DFT results

| Formula | Symmetry | System | Functional | Remark | Result |
|---|---|---|---|---|---|
| H/Si(100)-(2×1) at one H per dimer atom | - | reaction Si-H* + MoO2Br2 → Si-(MoO2Br2·H)*, 1.18 nm² of surface per supercell | r²SCAN+rVV10 | this method missed its lab check on barriers | activation barrier from the adsorbed state 0.76 eV; transition-state level, with the zero of energy at the separated reactants 0.29 eV |
| XeF₂ adsorbed on Ru(0001) bearing a monolayer H overlayer in fcc hollows | - | molecularly adsorbed at 0.99 per nm² | rev-vdW-DF2 | not checked against measurements; at best metastable, as a reacted form is lower in r2SCAN+rVV10 | E_slab+ads − E_slab − E_ads,free -0.23 eV |
| pristine W(110) | - | reaction [C2H3O2]* + MoF6 → F* + [C2H3O2]MoF5* at a full inhibitor layer of acetic acid (bound by AcOH → C2H3O2* + ½ H2; 7.4 per nm²), in-plane cell area 1.48 nm², pressure of the gas 10 Pa | transition-state theory on optB88-vdW//r²SCAN+rVV10 | not checked against measurements; each molecule is taken to wait as the bound ion; the adsorbed precursor is ionized, so this holds only at about one per cell; with estimated vibrations | log10(net TOF / s⁻¹) at 250 °C, without competing reactions -21.2; log10(net TOF / s⁻¹) at 400 °C, without competing reactions -14.1; log10(net TOF / s⁻¹) at 550 °C, without competing reactions -11.2 |
| elementary step Ti(CH₂)Cl₃* + * → TiCl₃* + CH₂* on Si-terminated TiSi₂(111) in the C54 phase | - | - | RPBE//rev-vdW-DF2 | - | activation barrier relative to the adsorbed reactant 0.17 eV |
| amorphous In-Ga-Zn oxide (In:Ga:Zn = 1:1:4) | - | Zn atom (bonded to 4 O; 3.65 Å from the defect) at interstitial H (charge -1; as H on metal; nearest metals In at 1.8 Å, In at 2.0 Å, Zn at 3.0 Å, Zn at 3.0 Å and Zn at 3.2 Å) | LAK on r²SCAN geometries | such values missed their lab check; a learned potential made the glass; usually not the lowest form at this charge; includes a lasting rearrangement of the glass | ⁶⁷Zn C_Q -23.9 MHz |
| beta-Ga2O3 | C2/m | Mg on Ga's site, charge +1, spin 1, on the Ga site with 6 O at a mean 2.00 Å, about C1 symmetry, nucleus: Ga with 4 O at 1.82 to 1.90 Å, 4.3 Å from the atom with the most spin, mean of 2 alike | r²SCAN on HSE06 geometries | - | spin density integrated over the atom's Voronoi cell -0.004 electrons |
| amorphous phase of La₂Si₂O₇ | - | reaction La-O + H2O → La-OH + H-O of one molecule with one La-O bond, one bond chosen for a low-lying TS, d(La–O) = 2.16 Å, ∠La–O–La = 127° and 138° from this bond, 6 O on the attacked La, 3 La on the leaving O | r²SCAN+rVV10 | not checked against measurements; a learned potential made the glass; other bonds change too; the search is unsure in glasses with a metal | pre-reactive complex energy relative to the separated reactants (free molecule and empty glass) -1.36 eV |
| rutile GeO₂ | - | Mo-on-Ge substitution, lowest formation energy configuration for each q | HSE | not checked against measurements | relaxation volume in charge state +1 with the Fermi level at the valence band maximum 5.1 Å^3; Ω_rel for q = +1 with EF at the conduction-band minimum 13.6 Å^3 |
| Mo(110) with a terrace Cl coverage of 5.4 nm⁻² | - | etch step *MoOCl2 + *Cl → MoOCl3(g) (the Mo is an adatom, and takes Cl from the terrace), periodic surface cell, 1.12 nm² in area | transition-state theory on rev-vdW-DF2//r²SCAN+rVV10 | not checked against measurements; a structure isn't fully relaxed; the products lie above the transition state; the saddle may be that of another motion | log10 of the unimolecular rate constant in s⁻¹ at 25 °C, intermediate to transition state 6.5; log10 of the unimolecular rate constant in s⁻¹ at 250 °C, intermediate to transition state 9.2; log10 of the unimolecular rate constant in s⁻¹ at 600 °C, intermediate to transition state 10.6 |
| hydroxylated ZrO₂(1̄11) in the monoclinic phase, with 4.5 bridging OH/nm² | - | tetrakis(dimethylamido)hafnium adsorbed on a full inhibitor layer of butanal (bound by butanal + H* → C4H9O*; 3.0 per nm²), less one molecule per cell,, 1.33 nm² of surface per supercell | HSE06-D3(BJ)//r²SCAN+rVV10 | not checked against measurements | energy of molecular adsorption, with negative values meaning bound -2.22 eV |
| gas-phase reaction IrBr2 → IrBr + Br | - | - | ωB97M-V//PBE0-D3(BJ) | not checked against measurements; spin-orbit coupling is treated only roughly | bond dissociation enthalpy, ΔH_298 324.8 kJ mol⁻¹; ΔG (298 K, 1 bar) 285 kJ mol⁻¹; ΔG (500 K, 1 bar) 257 kJ mol⁻¹; ΔG (700 K, 1 bar) 228 kJ mol⁻¹ |
| gaseous CHF2Cl | - | name: chlorodifluoromethane | binary-encounter-Bethe (BEB) theory on Hartree-Fock orbitals with an ωB97M-V threshold | not checked against measurements | total electron-impact ionization cross section Q_ion(15 eV) 0.342 Å²; total electron-impact ionization cross section Q_ion(20 eV) 1.34 Å²; total electron-impact ionization cross section Q_ion(30 eV) 3.36 Å²; total electron-impact ionization cross section Q_ion(50 eV) 5.52 Å²; total electron-impact ionization cross section Q_ion(70 eV) 6.30 Å²; total electron-impact ionization cross section Q_ion(100 eV) 6.52 Å² |
| the aqueous cleavage of the Si-O bond of Si(OSiH3)2(OH)-OSiH3 (a cluster model of SiO2) by acetic acid | - | 3 further explicit waters, etchant at 1 mol/L, associative path | PBE0-D3(BJ)/SMD//B3LYP-D4 | this method missed its lab check; the change with temperature is unreliable | log10(k_Eyring/s⁻¹) per bond at 80 °C with 1 mol/L etchant -0.9 |
| the reaction CH2C* → CH2* + C* on Ni/Si-terminated NiSi(010) (axes b < a < c) | - | - | harmonic transition-state theory on rev-vdW-DF2 | this method missed its lab check on barriers | log₁₀ of the forward rate constant kf (s⁻¹) at 200 °C -6.0; log₁₀ of the forward rate constant kf (s⁻¹) at 300 °C -2.6; log₁₀ of the forward rate constant kf (s⁻¹) at 400 °C -0.3; log10 of the reverse rate coefficient in s⁻¹ per surface site at 300 °C, for unit coverages of the reacting species -0.6 |
| interstitial H near the interface of amorphous HfO2 on amorphous Al2O3 | - | 1.4 Å into the amorphous Al2O3 from interface 2, bonded to 1 O at charge +1, bonded to 2 Hf at charge -1, Fermi level at the VBM of amorphous HfO2, against H2 molecules | HSE | one site in one model; the H stays a proton, with its electrons on the stack's own atoms; not checked against measurements | formation energy, charge state 0 1.83 eV |
| Sc substituting for Hf at the 180° domain wall on (010) in ferroelectric orthorhombic (Pca2_1) HfO₂ | - | tetragonal order parameter of equal sign on both sides, polar layers in registry, charge q = -1, defect at (0, 0, 0) referred to the nonpolar parent cell, 53 Å² of wall per defect, wall moves by O shifting within its tetrahedral cation cage | r²SCAN on r²SCAN+rVV10 geometries | not checked against measurements | domain-wall motion barrier without the defect, for the same wall area 0.282 eV |
| the gas-phase dissociative ionization e⁻ + YCl3(OH2) → YCl3⁺ + H2O + 2 e⁻ | - | - | r²SCAN-D4//ωB97X-D3(BJ) | not checked against measurements | 0 K thermochemical threshold energy 11.49 eV |
| a CuInP2S6-type monolayer of CuInP2S6 at the transition state of uniform polarization reversal | - | the polar form is taken with its dipole pointing up, doped by two symmetric gates, carriers at 300 K, atoms held fixed | r²SCAN+rVV10 | not checked against measurements | electronic free energy relative to its polar form with 10×10¹³ holes per cm² 57.19 meV per 10-atom cell; electronic free energy relative to its polar form with 3×10¹³ holes per cm² 180.63 meV per 10-atom cell; electronic free energy relative to its polar form with 1×10¹³ holes per cm² 223.47 meV per 10-atom cell; electronic free energy relative to its polar form with no carriers 246.04 meV per 10-atom cell; electronic free energy relative to its polar form with 1×10¹³ electrons per cm² 244.42 meV per 10-atom cell; electronic free energy relative to its polar form with 3×10¹³ electrons per cm² 239.15 meV per 10-atom cell |
| single Mn atom on freestanding GaS monolayer with one S vacancy in the top S layer | - | - | RPBE on r²SCAN+rVV10 geometries | the same calculation in r2SCAN+rVV10 missed its lab check | binding energy at the most stable site, relative to the free atom (positive = bound) 2.54 eV; transition-state energy relative to the isolated atom, for passage through the sheet 0.11 eV; lowest-energy-site energy with respect to an adatom on the pristine monolayer -2.62 eV; energy change from an adatom on the pristine sheet to the transition state for crossing the sheet 0.04 eV |
| gas-phase ion-pair formation e⁻ + Si(NH2)(OMe)3 → Si(OMe)3⁺ + NH2⁻ + e⁻ | - | - | r²SCAN-D4//ωB97X-D3(BJ) | not checked against measurements | 0 K thermochemical threshold energy 10.30 eV |
| gas-phase reaction Al(CH3CH(CH2)CH3)2F → AlF + CH3CH(CH3)CH2CH2CH(CH3)CH3 | - | - | r²SCAN-D4//PBE0-D3(BJ) | not checked against measurements | ΔH_298K of reaction 102.2 kJ mol⁻¹ |
| electron-impact fragmentation of BCl(AsH₃) gas into the cation B(AsH₃)⁺ and the atomic anion Cl⁻ | - | - | B2GP-PLYP-D3(BJ)//ωB97X-D3(BJ) | not checked against measurements; the neutral has a lower form | 0 K thermochemical threshold energy 8.21 eV |
| amorphous indium zinc oxide with an atomic In:Zn ratio of 1:2 | - | O atom (bonded to 2 In and 2 Zn; 2.77 Å from the defect) at interstitial H (charge -1; as H on metal; nearest metals In at 1.9 Å, In at 1.9 Å, In at 3.1 Å, Zn at 3.1 Å and Zn at 3.2 Å) | r²SCAN | not checked against measurements; a learned potential made the glass; usually not the lowest form at this charge; without the cell's charged background, about 0.2 eV higher per unit of positive charge; with the core hole its sign may differ | initial-state O 1s core-level binding energy shift relative to the O average in the defect-free film -0.18 eV; initial-state chemical shift of the O 1s XPS binding energy from the same atom's defect-free value -0.07 eV |
| oxidative addition reaction Fe(CO)₄ + H₂ → FeH₂(CO)₄ in the gas phase | - | - | ωB97M-V//ωB97X-D3(BJ) | this method missed its lab check on transition metals' reaction enthalpies | 298 K reaction enthalpy -89.1 kJ mol⁻¹; molar Gibbs energy change on reaction at 100 °C and a pressure of 1 bar -34.3 kJ mol⁻¹; molar Gibbs energy change on reaction at 200 °C and a pressure of 1 bar -19.5 kJ mol⁻¹; molar Gibbs energy change on reaction at 300 °C and a pressure of 1 bar -4.5 kJ mol⁻¹; molar Gibbs energy change on reaction at 400 °C and a pressure of 1 bar 10.6 kJ mol⁻¹ |